First-principles data

formula, space group, system, functional, remark, result
CsC₂N₅, "C2/c, #15", "Ge_{C} (3-fold site), 12.5% Ge-doped", HSE06, doubtful: it relaxed to a cell whose proportions differ from the given one's by over 8%, computed widest gap near the Fermi level 3.654 eV; computed gap between filled and empty levels 3.654 eV
calcium lead bromide (Ca₂PbBr₆), "C2/m, #12", "2D slab, 1 ML", SevenNet-l3i5+D3(BJ) (machine-learned potential), -, cleavage energy 0.18 J/m²
Ca2Ta2O7, Fd-3m, "Ag substituting for Ca, 1 in 8", r2SCAN+rVV10, -, computed widest gap near the Fermi level 2.131 eV; computed gap between filled and empty levels 0.577 eV
scandium silver hafnium sulfide (ScAgHfS₄), "Imma, #74", -, LDA, -, mean electron effective mass 0.25 electron masses
Zr₃RuZn₂ intermetallic, "P4/mmm, #123", -, HSE06, -, density of states within about 0.4 eV of the Fermi level 0.308 states/eV per atom; shear modulus (Hill average) 64.83 GPa; Young's modulus (Hill average) 167.7 GPa; elastic constant C11 228.1 GPa; elastic constant C12 91.69 GPa; elastic constant C13 104.1 GPa
Y₃Cu₂In₃ intermetallic, "P6̄2m, #189", "(101̄0) slab, 12.9-Å-thick slab", HSE06, -, density of states within about 0.2 eV of the Fermi level 0.671 states/eV per atom
LaScPd₂Ga₂ intermetallic, "P3̄m1, #164", "(101̄0) slab, 15.4-Å-thick slab", r2SCAN, -, surface energy 1.54 J/m²
Hf₂CoAl₈ intermetallic, "P4/mmm, #123", "Zr_{Hf}, substituted fraction x = 1/8", MACE-MPA-0 (machine-learned potential), -, substitution energy -0.40 eV
copper(II) tungstate (CuWO₄), "P2₁/c, #14", "(001) slab, 5.3-Å-thick slab", HSE06, not the ground state, ionization potential 8.62 eV
gallium aluminum phosphide (Ga₃AlP₄), "C222₁, #20", "In_{Ga} (site 1 of 2), substituted fraction x = 1/12", PET-OMAD-S (machine-learned potential), -, substitution energy 0.50 eV
K3B6O10Cl, R3m, "neutral B vacancy (4-fold site), 60-atom cell", LDA, -, net spin moment of the cell 3 μB; largest spin moment on one atom 0.652 μB
TaIr intermetallic, "I4₁/amd, #141", -, LDA, -, computed band gap 0.00 eV
CaPtAl2, -, "(11-20) film, about 9 Å thick (on the ordered crystal's own axes), with In for the outermost Al", PBEsol, -, mean distance to the nearest neighbour 2.637 Å; height between the outermost atoms 7.013 Å; distance from a replaced site to the nearest atom of the rest of the film 2.686 Å
lanthanum silver tin germanide (La₃Ag₄Sn₂Ge₂), "C2/m, #12", "Al_{Sn}, substituted fraction x = 1/6", rev-vdW-DF2, -, density of states within about 0.4 eV of the Fermi level 0.339 states/eV per atom
Cd₄HgS₄Se, "P1, #1", "Al_{Cd} (site 1 of 4), substituted fraction x = 1/12", r2SCAN+D3(BJ)-ATM, -, computed widest gap near the Fermi level 0.922 eV; computed gap between filled and empty levels 0.000 eV
Ba₅ZnIn₂ intermetallic, "Pbam, #55", "(010) slab, 7.1-Å-thick slab", r2SCAN, -, density of states within about 0.2 eV of the Fermi level 0.818 states/eV per atom
Zr₄C₂TeSe, "P6̄m2, #187", "(112̄0) slab, 3.5-Å-thick slab", HSEsol, -, work function 4.05 eV
CdGa₂Se₂Te₂, "P1, #1", "V_{Ga}[0] (site 2 of 2), 35 atoms per supercell, pure elements as reference", HSE06, doubtful: it includes the strain energy of another functional's geometry, formation energy 3.41 eV
Sc₄Zn intermetallic, "I4/mmm, #139", "Cd_{Zn}, substituted fraction x = 1/5", PBEsol, -, density of states within about 0.4 eV of the Fermi level 1.457 states/eV per atom
LaF₂I, "R3̄m, #166", "V_{I}[0], periodic cell with 32 atoms", r2SCAN, -, net spin moment of the cell 1 μB; largest spin moment on one atom 0.092 μB
cesium chromium selenide (CsCrSe₂), "R3̄m, #166", "Sb_{Se}, substituted fraction x = 1/14", PBEsol, -, substitution energy 2.20 eV
hafnium rhodium carbide (Hf₂Rh₆C), "Fm3̄m, #225", -, PBEsol, without LO-TO splitting, highest zone-center phonon frequency 593 cm⁻¹
Ti₃CuGa₃ intermetallic, "C2/m, #12", "(001) slab, 13.4-Å-thick slab", r2SCAN, -, density of states within about 0.2 eV of the Fermi level 0.682 states/eV per atom
Mn4Co3, R-3, "neutral Co-on-Mn antisite (next to 8 Mn), 28-atom cell, Co-rich", r2SCAN, -, formation energy -1.13 eV
TiCo2Al5, I4/mmm, "Ni substituting for Co, 1 in 8", LDA, -, density of states within about 0.4 eV of the Fermi level 0.493 states/eV per atom
LaCuO3, R-3c, -, PBEsol+DMFT, -, largest lasting moment of a d shell in the paramagnet 0.104 μB; largest instantaneous moment of a d shell 0.941 μB
BiSbTe3, P21/m, "sheet, 1 layer", rev-vdW-DF2, -, ionization potential 5.39 eV
LiSeAsS, Cm, "(010) surface, 10.6 Å film", HSE06, -, ionization potential 5.53 eV
BaSrIn intermetallic, -, "(110) slab, t ≈ 14 Å, outermost Ba atoms replaced with Na", WC, -, computed band gap 0.00 eV
Cd₃Zn₂S₂Se₃, "R3m, #160", "(112̄0) slab, 8.2-Å-thick slab", HSEsol, -, computed smallest direct gap 2.510 eV
barium strontium aluminum oxide (BaSrAl₄O₈), "Imm2, #44", "Hᵢ[0], 28 atoms per supercell, pure elements as reference", PBEsol+D3, doubtful: it includes the strain energy of another functional's geometry, formation energy 2.42 eV
ScTiMn₄ intermetallic, "F4̄3m, #216", "Ta_{Sc}, substituted fraction x = 1/4", MACE-MPA-0 (machine-learned potential), -, substitution energy -0.27 eV